DFT results

hydroxylated wurtzite ZnO(0001) bearing 5.6 μ-OH per nm², after F replaced 3.7 OH per nm², cell area 1.08 nm² | r2SCAN+rVV10 (remark: from a provisional projection; the polar slab has an unscreened field) | mean F-Zn ICOHP for added fluorine bonded to 3 Zn: -0.98 eV | mean BO(F–Zn) by ICOBI, added F bonded to 3 Zn: 0.12
structurally rearranged OH-functionalized amorphous InGaZnO4 surface following OH-to-F ligand exchange at 6.9 nm⁻², cell area 1.16 nm² | r2SCAN+rVV10 (remark: from a provisional projection; one patch of a glass that a learned potential made) | mean F-Zn ICOHP for added fluorine bonded to 2 Zn: -1.69 eV | mean BO(F–Zn) by ICOBI, added F bonded to 2 Zn: 0.19